{"compound": "ZrTiO4", "space_group": "I-4m2", "system": "+2% biaxial strain in the (001) plane", "method": "PET-OMat-S+D3(BJ) (machine-learned potential)", "cell volume per atom [Å³/atom]": 13.1}
{"compound": "HfZrS2Se2", "space_group": "C2", "method": "PET-OMat-S (machine-learned potential)", "cell volume per atom [Å³/atom]": 34.4}